Task: estimate the SOGGA result for NaCl-type CrC (under biaxial strain of +0.8% in the (110) plane) (remark: without LO-TO splitting).
Answer: top zone-centre optical mode 504 1/cm